Simulation summary

La₂NiSiO₆ [P4/mmm]
functional: WC
remark: not the ground state; doubtful: it includes the strain energy of another functional's geometry
formation energy: -2.82 eV per atom

Sn₂C₃Si₃ [P3m1]
functional: MACE-MPA-0 (machine-learned potential)
formation energy: 0.48 eV per atom

Lu₆V₆Cu₁₆Al [I4/mmm]
functional: PBE
formation energy: -0.04 eV per atom

NbTeSe, isolated sheet
functional: r2SCAN
formation energy: -0.73 eV per atom

Hf3S2Se2Te2 [C2/m]
functional: PET-MAD-S 1.6 (machine-learned potential)
remark: doubtful: it includes the strain energy of another functional's geometry
formation energy: -1.45 eV per atom

Fe₇CoMnNi₅ [P4mm]
functional: PET-OMat-S (machine-learned potential)
formation energy: -0.03 eV per atom

CsBa2Br5 [I4/mcm]
functional: PET-OMAD-S (machine-learned potential)
formation energy: -2.24 eV per atom

ScVSi₂ [Pmn2₁]
functional: LDA
formation energy: -0.67 eV per atom

bismuth nickel oxide (BiNiO₃) [P4mm]
functional: PW91
remark: doubtful: it includes the strain energy of another functional's geometry
formation energy: -0.92 eV per atom

InScBiI [P-6m2]
functional: PET-OMat-S (machine-learned potential)
remark: doubtful: it includes the strain energy of another functional's geometry
formation energy: -0.43 eV per atom

CaMg₇Sn₄ [P-43m]
functional: PET-OMAD-S+D3(BJ) (machine-learned potential)
formation energy: -0.27 eV per atom

Ti3AlB [Pm-3m]
functional: PBE
formation energy: -0.40 eV per atom